At the r2SCAN meta-GGA level, Al$_{12}$Cu$_7$Ca$_2$ in P-3 shows a volume per atom of 16.2 Å³ per atom.